First-principles data

Within AM05, a neutral hafnium vacancy defect in HfNi₂As₂ [P3̄m1] (pure-element reservoirs, 30-atom supercell) (remark: doubtful: it includes the strain energy of another functional's geometry) is found to have a defect formation enthalpy ΔH_f of 3.19 eV.
A neutral sulfur vacancy defect (site 2 of 4) in ordered Mg₀.₂₅Zn₀.₇₅S₀.₅Se₀.₅ [P3m1] (pure-element reservoirs, 64-atom supercell) was studied in r2SCAN+D3(BJ)-ATM, where its defect formation enthalpy ΔH_f equals 4.19 eV.
A neutral oxygen vacancy defect (site 5 of 10) in ordered Sc₂Hf₀.₅Ti₀.₅O₅ [Cm] (pure-element reservoirs, 48-atom supercell) was studied in DFT-PBEsol, where its defect formation enthalpy ΔH_f equals 6.57 eV.
Within DFT-PBEsol, a neutral calcium vacancy defect (12-fold site) in Ca₅Ag [C2/m] (Ca-rich case, periodic cell with 36 atoms) is found to have a defect formation enthalpy ΔH_f of 0.98 eV.
A neutral sulfur vacancy defect (site 3 of 6) in a sheet of TaSn₃S₆Se₂ (pure-element reservoirs, 36-atom supercell) was studied in PET-OMAD-S (machine-learned potential), where its defect formation enthalpy ΔH_f equals 1.71 eV.
A neutral manganese vacancy defect in Mn₂Cr₃FeO₈ [R3̄m] (pure-element reservoirs, 28-atom supercell) was studied in DFT-HSE06 (remark: doubtful: it includes the strain energy of another functional's geometry), where its defect formation enthalpy ΔH_f equals 6.59 eV.
A neutral germanium vacancy defect (4-fold site) in LaIr₂Ge₂ [P4/nmm] (pure-element reservoirs, 30-atom supercell) was studied in DFT-r2SCAN, where its defect formation enthalpy ΔH_f equals 2.08 eV.
Within DFT-r2SCAN, a neutral rhodium vacancy defect in CaRh₄P₃ [P4/mmm] (pure-element reservoirs, 32-atom supercell) is found to have a defect formation enthalpy ΔH_f of 1.70 eV.